Calculated properties

According to hybrid DFT (HSE06), the point defect Cuᵢ in ordered AlSb₀.₁₂₅As₀.₈₇₅ [F-43m] (an ordered alloy) has a minimum Cu–As interatomic distance in charge state +1 of 2.48 Å.